First-principles data

Formula  Space group  Case  Functional  Result
AlFe7  I4/mmm, #139  under biaxial strain of +3.6% in the (001) plane  MACE-MPA-0 (machine-learned potential)  mean atomic volume 12.3 Å³ per atom
Mg2Zn2S3Te  R3m  -  PET-OMat-S (machine-learned potential)  wavenumber of the lowest-lying optical phonon at the Brillouin zone centre (negative if imaginary) 37.74 1/cm